Calculated properties

With PBEsol ΔSCF on r²SCAN+rVV10 geometries, we obtain for a surface Al atom (bonded to H and 7 Al; 0.1 Å below the adsorbate-free surface's top heavy atom) beside the adsorbed product of the step Et* → CH2=CH2* + H* (earlier: Et is adsorbed alone) on bare (111)-oriented aluminum surface (coverage = 0.91/nm2) (remark: its lab check passed, but had no case like this; the product may have lower forms) an Al 2p3/2 core-level binding energy (CLBE, Fermi-level reference, aligned to one measured peak) of 72.72 eV and a binding energy offset of the aluminum 2p3/2 photoemission peak from the substrate's own peak of 0.08 eV.
Calculations on an Al atom (in AlHO; bonded to O, and to 3 O of the surface) of the adsorbed product of the step (O)2AlCl* + H2O → (O)2Al(OH)* + HCl (earlier: AlCl3 monomer binds at O-H and loses Cl as HCl, then the grafted group loses Cl as HCl to another O-H) on hydroxylated α-Al2O3(0001), with 15.3 bridging OH per nm² (coverage 0.73 per nm²) with HSE06 ΔSCF on r²SCAN+rVV10 geometries (remark: its lab check passed, but had no case like this; its calibration, in a metal, may not carry over; the product may have lower forms) yield an EB(Al 2p3/2) (adsorbate-free surface E_vac = 0, calibrated to one experimental line) of 77.42 eV.